First-principles data

hydroxylated monoclinic HfO2(-111), with 2.3 terminal OH and 2.3 bridging OH per nm², surface Hf atom (bonded to 6 O, and to I of the adsorbate; 1.8 Å below the adsorbate-free surface's top heavy atom; one of 2 alike) beside reacted SiI4 (split into I3Si (on Hf and O) and I (on Hf)), coverage 0.76 per nm² by PBEsol ΔSCF on r2SCAN+rVV10 geometries (remark: its lab check passed, but had no case like this; other products may be lower; less sure for a transition metal in a compound) => Hf 4f7/2 core-level shift with respect to the substrate line -0.02 eV